Simulation summary

Task: estimate the r²SCAN+rVV10 result for a 4-atom ruthenium cluster supported on clean CoSi2(111) with Si-Co-Si trilayer termination (lowest total energy among the structures sampled, no cluster-surface reaction) (remark: this method missed its lab check; rests on an intact structure that is metastable against reacting with the surface; the flat form isn't level).
Answer: energy to remove one atom from the cluster as an isolated adatom 0.12 eV and fragmentation energy into adsorbed clusters of 2 and 2 atoms 2.07 eV

Q: What does RPBE give for Au_3 cluster on the clean ZrN(100) surface (lowest total energy among the structures sampled, no cluster-surface reaction) (remark: the same calculation in r2SCAN+rVV10 missed its lab check; the program warned about an electronic state)?
A: The energy to remove one atom from the cluster as an isolated adatom is -0.14 eV.

Q: What does RPBE give for a 5-atom W cluster on TiN(111) terminated by a complete NH layer at the positions of the next N layer (lowest total energy among the structures sampled, no cluster-surface reaction) (remark: the same calculation in r2SCAN+rVV10 missed its lab check; a larger cell may hold a lower, longer shape; rests on an intact structure that is metastable against reacting with the surface; an idealized termination)?
A: The energy to remove one atom from the cluster as an isolated adatom is 0.71 eV.

Task: estimate the DFT (PBEsol) result for a 3-atom Cu cluster on Ru(0001), with a full layer of H in fcc hollows (lowest total energy among the structures sampled, no cluster-surface reaction) (remark: the same calculation in r2SCAN+rVV10 missed its lab check; rests on an intact structure that is metastable against reacting with the surface).
Answer: energy to remove one atom from the cluster as an isolated adatom 0.94 eV

Q: What does rev-vdW-DF2 give for a 4-atom Pt cluster adsorbed on Si(111) whose top Si atoms each carry one CH3 (lowest total energy among the structures sampled, no cluster-surface reaction) (remark: the same calculation in r2SCAN+rVV10 missed its lab check; may include a change of the surface itself; includes a reaction with the surface; rests on an intact structure that is metastable against reacting with the surface)?
A: The energy to remove one atom from the cluster as an isolated adatom is -1.02 eV.

Q: What does r²SCAN+rVV10 give for a 4-atom Cu nanocluster on a single-layer 1T-SnS2 nanosheet (lowest total energy among the structures sampled, no cluster-surface reaction) (remark: this method missed its lab check; a much lower form may have been missed; rests on an intact structure that is metastable against reacting with the surface; the flat form isn't level)?
A: The energy to remove one atom from the cluster as an isolated adatom is 0.16 eV.

Q: What does r²SCAN+rVV10 give for Mo_4 supported on α-cristobalite SiO2(101) at a surface NH2 coverage of 4.9 nm⁻² (lowest total energy among the structures sampled, no cluster-surface reaction) (remark: this method missed its lab check; may include a change of the surface itself; rests on an intact structure that is metastable against reacting with the surface; the program warned about an electronic state; the surface is metastable, as it has a lower form)?
A: The energy to remove one atom from the cluster as an isolated adatom is 3.37 eV.

Task: estimate the RPBE result for Ir ad-cluster of 6 atoms on Co(0001) (lowest total energy among the structures sampled, no cluster-surface reaction) (remark: the same calculation in r2SCAN+rVV10 missed its lab check; a larger cell may hold a lower, longer shape; rests on an intact structure that is metastable against reacting with the surface).
Answer: energy to remove one atom from the cluster as an isolated adatom 1.54 eV and fragmentation energy into adsorbed clusters of 4 and 2 atoms 1.94 eV

Task: estimate the RPBE result for Cu ad-cluster of 6 atoms on Ti(0001) (lowest total energy among the structures sampled, no cluster-surface reaction) (remark: the same calculation in r2SCAN+rVV10 missed its lab check; a larger cell may hold a lower, longer shape; the slab's magnetism may be an artefact).
Answer: energy to remove one atom from the cluster as an isolated adatom 0.28 eV

Q: What does DFT (PBEsol) give for Ni6 cluster adsorbed on monolayer WSe2 (lowest total energy among the structures sampled, no cluster-surface reaction) (remark: the same calculation in r2SCAN+rVV10 missed its lab check; rests on an intact structure that is metastable against reacting with the surface)?
A: The energy to remove one atom from the cluster as an isolated adatom is 0.42 eV, the fragmentation energy into adsorbed clusters of 4 and 2 atoms is 0.65 eV and the fragmentation energy into adsorbed clusters of 3 and 3 atoms is 0.46 eV.

Task: estimate the DFT (PBEsol) result for a 6-atom Ir cluster on bare TiC(100) (lowest form found, unreacted with the surface) (remark: the same calculation in r2SCAN+rVV10 missed its lab check; a larger cell may hold a lower, longer shape; rests on an intact structure that is metastable against reacting with the surface).
Answer: energy to remove one atom from the cluster as an isolated adatom 2.19 eV

Q: What does rev-vdW-DF2 give for Rh4 cluster adsorbed on monolayer MoSe2 (lowest total energy among the structures sampled, no cluster-surface reaction) (remark: the same calculation in r2SCAN+rVV10 missed its lab check; rests on an intact structure that is metastable against reacting with the surface)?
A: The energy to remove one atom from the cluster as an isolated adatom is 1.57 eV and the fragmentation energy into adsorbed clusters of 2 and 2 atoms is 1.82 eV.

Q: What does r²SCAN+rVV10 give for Rh ad-cluster of 6 atoms on Cu(111) (lowest total energy among the structures sampled, no cluster-surface reaction) (remark: this method missed its lab check; the program warned about an electronic state)?
A: The energy to remove one atom from the cluster as an isolated adatom is 1.75 eV.

Q: What does rev-vdW-DF2 give for Ir3 cluster adsorbed on monolayer WS2 (lowest total energy among the structures sampled, no cluster-surface reaction) (remark: the same calculation in r2SCAN+rVV10 missed its lab check; rests on an intact structure that is metastable against reacting with the surface)?
A: The energy to remove one atom from the cluster as an isolated adatom is 2.56 eV.

Q: What does r²SCAN+rVV10 give for Bi ad-cluster of 5 atoms on W(110) (lowest total energy among the structures sampled, no cluster-surface reaction) (remark: this method missed its lab check; a larger cell may hold a lower, longer shape)?
A: The energy to remove one atom from the cluster as an isolated adatom is 0.05 eV.

Q: What does DFT (PBEsol) give for Ta_4 cluster on the clean TaC(100) surface (lowest total energy among the structures sampled, no cluster-surface reaction) (remark: the same calculation in r2SCAN+rVV10 missed its lab check; rests on an intact structure that is metastable against reacting with the surface)?
A: The energy to remove one atom from the cluster as an isolated adatom is 3.57 eV.

Task: estimate the r²SCAN+rVV10 result for a 3-atom Rh cluster on bare wurtzite ZnO(10-10) (lowest form found, unreacted with the surface) (remark: this method missed its lab check; rests on an intact structure that is metastable against reacting with the surface).
Answer: energy to remove one atom from the cluster as an isolated adatom 1.87 eV

Q: What does r²SCAN+rVV10 give for Pt_6 cluster on the clean MgO(100) surface (lowest total energy among the structures sampled, no cluster-surface reaction) (remark: this method missed its lab check; the program warned about an electronic state)?
A: The energy to remove one atom from the cluster as an isolated adatom is 1.90 eV.

Q: What does r²SCAN+rVV10 give for a 3-atom Ta cluster on bare AlN(10-10) (lowest form found, unreacted with the surface) (remark: this method missed its lab check; rests on an intact structure that is metastable against reacting with the surface; the flat form isn't level)?
A: The energy to remove one atom from the cluster as an isolated adatom is 2.55 eV.

Q: What does DFT (PBEsol) give for 4-atom Al cluster on the clean buckled-dimer Ge(100)-p(2×2) surface (lowest total energy among the structures sampled, no cluster-surface reaction) (remark: the same calculation in r2SCAN+rVV10 missed its lab check; may include a change of the surface itself)?
A: The energy to remove one atom from the cluster as an isolated adatom is 0.43 eV.

Q: What does DFT (PBEsol) give for an Al cluster of 5 atoms on θ-TaN(0001) with the next N layer fully replaced by NH (lowest total energy among the structures sampled, no cluster-surface reaction) (remark: the same calculation in r2SCAN+rVV10 missed its lab check; rests on an intact structure that is metastable against reacting with the surface; an idealized termination)?
A: The energy to remove one atom from the cluster as an isolated adatom is -0.36 eV.

Q: What does rev-vdW-DF2 give for a 4-atom Co nanocluster on a single-layer 1T-HfS2 nanosheet (lowest total energy among the structures sampled, no cluster-surface reaction) (remark: the same calculation in r2SCAN+rVV10 missed its lab check; rests on an intact structure that is metastable against reacting with the surface; the flat form isn't level)?
A: The energy to remove one atom from the cluster as an isolated adatom is -0.19 eV and the fragmentation energy into adsorbed clusters of 2 and 2 atoms is 0.46 eV.

Task: estimate the r²SCAN+rVV10 result for a 3-atom W cluster on bare GaN(10-10) (lowest form found, unreacted with the surface) (remark: this method missed its lab check; rests on an intact structure that is metastable against reacting with the surface).
Answer: energy to remove one atom from the cluster as an isolated adatom 1.50 eV

Task: estimate the r²SCAN+rVV10 result for a 4-atom Mo cluster on graphene (lowest form found, unreacted with the surface) (remark: this method missed its lab check; the program warned about an electronic state).
Answer: energy to remove one atom from the cluster as an isolated adatom 3.59 eV